crystal	space group	case	functional	remark	result
Cu1 Lu3 Sb2 Te2	#115	-	HISS	-	calculated minimum vertical band gap 2.185 eV
Au2 Ni1 Zn3	#123	-	WC	-	atomic volume 14.1 Å³ per atom
CsKAu2F8	Imm2	-	DFT (PBEsol)	-	formation enthalpy -1.76 eV/atom
Ba2CuSeO6	Fm-3m	-	r2SCAN meta-GGA	-	D(E) averaged from about 0.2 eV below to about 0.2 eV above E_F 0.217 states/eV per atom; DOS spin polarization near E_F -99.17 %; max. atomic spin moment m_s 0.607 μB
Al3 As1 P2	#44	under 1 GPa	r2SCAN meta-GGA	-	calculated minimum vertical band gap 1.899 eV
NbTiSi	I4/mmm	-	MS0	-	formation enthalpy -0.52 eV/atom
HgSc2Se4	P-42m	-	mBEEF	-	hole eff. mass (directional harmonic avg.) 1.539 m_0
calcium metagermanate perovskite	#62	-0.75% biaxial strain parallel to (100)	r2SCAN meta-GGA	without LO-TO splitting	top zone-centre optical mode 805 cm-1
C2 N4 Nb1 V5	#38	-	HSE06 hybrid DFT	doubtful: it includes the strain energy of another functional's geometry	formation enthalpy -0.77 eV/atom
F6 Pb1 Ti1	#225	-	HSE06+BSE	-	E_b (lowest direct exciton) 2.188 eV; E_X (lowest bright state) 4.325 eV; n_BSE(589 nm) 1.704
Al1 Cd1 Zr2	#123	-	HSE12s	-	calculated bandgap energy 0.00 eV
Cu2 S2 Se2 Sn1 Zn1	#5	-	HISS	-	atomic volume 21.4 Å³ per atom
As1 Au1 K1 Rb1	#11	-	DFT (PBEsol)	doubtful	static dielectric constant 12.8
Cd5S3SeTe	Imm2	-	PET-MAD-S 1.6 (machine-learned potential)	-	lowest optical phonon frequency at Γ (imaginary shown as negative) 33.50 cm-1
C1 Ge1 Si1 Sn1	#9	under 10 GPa	PET-MAD-S 1.6+D3(BJ) (machine-learned potential)	-	lowest optical phonon frequency at Γ (imaginary shown as negative) 103.9 cm-1
Ba1 S3 Sn2	#139	-	r2SCANh	-	threshold energy for strong absorption (10 per micrometer) 1.754 eV; reflectance R at λ = 589 nm 40.65 %; real part of the complex refractive index at 589 nm 4.245; Im(ñ) at 589 nm 1.050; real part of the complex refractive index at 193 nm 1.694; Im(ñ) at 193 nm 1.261
Ag2 B1 In1 S4	#82	+2% biaxial strain parallel to (001)	QSGW	-	calculated bandgap energy 2.71 eV
Be1 S2 Zn1	#115	-	optB88-vdW	without LO-TO splitting	top zone-centre optical mode 548 cm-1
Fe1 Ge1 La1	#109	-	r2SCAN+rVV10	not the ground state	atomic volume 22.5 Å³ per atom
Cr1 F6 Ni1	#148	-	r2SCAN meta-GGA	not the ground state; without LO-TO splitting	top zone-centre optical mode 562 cm-1
F6 N1 S2 Sb1	#12	-	PBEsol+D3(BJ)	-	lowest optical phonon frequency at Γ (imaginary shown as negative) 66.88 cm-1
BaNiO₃ (barium nickelate)	#186	-	DFT (PBEsol)	-	lowest optical phonon frequency at Γ (imaginary shown as negative) 40.64 cm-1
Cu1 Hf1 Ti1	#107	-	DFT (PBEsol)	-	atomic volume 16.4 Å³ per atom
LaRu2GeP	I4mm	-	r2SCAN meta-GGA	-	D(E) averaged from about 0.2 eV below to about 0.2 eV above E_F 0.422 states/eV per atom